Within MS-B86bl, a neutral C interstitial defect in BaLaPt8B2 [P6/mmm] (supercell size: 36 atoms, reference: pure elements) (remark: doubtful: it includes the strain energy of another functional's geometry) is found to have a formation enthalpy of 2.72 eV.